[Te(C<sub>6</sub>H<sub>5</sub>O<sub>7</sub>)(OH)<sub>4</sub>]- (solvent: water), octahedral, singlet, ligand bound by 1 alcohol O and 1 carboxyl O, protonated at carboxyl O; ligand, in any protonation state: citrate / ωB97M-V/SMD//B3LYP-D4 with no outer waters / Te partial atomic charge (IAO) 2.81 e / intrinsic atomic orbital charge on the citrate ligand -1.94 e / average IAO charge per hydroxide ligand -0.47 e / q<sub>IAO</sub>(most positive H) 0.422 e